non-crystalline InGaZnO₄, O atom (bonded to 3 Ga; 2.72 Å from the defect) at an O vacancy (charge 0; the missing O was bonded to 1 In, 1 Ga and 1 Zn; nearest metals Zn at 1.6 Å, Ga at 1.9 Å, In at 1.9 Å, Ga at 2.6 Å and Ga at 3.0 Å) by r²SCAN (remark: not checked against measurements; a learned potential made the glass; with the core hole its sign may differ) -> ΔEB(O 1s, initial state) with respect to the pristine-film O average 0.06 eV, O 1s binding energy shift in the initial-state approximation, relative to the same atom without the defect 0.01 eV